Computed values

r²SCAN gives CCaFSc in P4/nmm, No. 129 an average volume per atom of 14.4 Å³ per atom.
r²SCAN predicts that PtAgC in P-3m1 has an average volume per atom of 13.7 Å³ per atom.
r²SCAN predicts that CMo<sub>4</sub>Ta in P4mm, No. 99 has an average volume per atom of 14.2 Å³ per atom.
r²SCAN predicts that Ba<sub>2</sub>F<sub>3</sub>H in Pn-3m, No. 224 has an average volume per atom of 20.0 Å³ per atom.